Computed values

According to PET-OMat-S (machine-learned potential), Zr$_{2}$Sn [P6$_{3}$/mmc] (remark: without LO-TO splitting) has an ω$_{max}$(Γ) of 212 1/cm.
At the HSE06 level, In5GaS8 [I-4] (at 4 GPa) shows a near-Fermi-level density of states (DOS, window half-width ≈ 0.4 eV) of 0.190 states/eV per atom.